Simulation summary

Compound	Space group	System	Functional	Result
rhombohedral Sn2Si2Ge	R3m	uniaxial strain ε = -0.8% along [0001]	r2SCAN	wavenumber of the lowest-lying optical phonon at the Brillouin zone centre (negative if imaginary) 38.10 1/cm
Sc2HfZn	P4/mmm	-	rev-vdW-DF2	ΔEf -0.19 eV per atom
rhombohedral Pb7Se4Te3	R3m	-	LDA	theoretical bandgap energy 0.44 eV
orthorhombic Pd3Cu5	Cmmm	uniaxial strain ε = +1.6% along [001]	SevenNet-0 (machine-learned potential)	wavenumber of the lowest-lying optical phonon at the Brillouin zone centre (negative if imaginary) 59.72 1/cm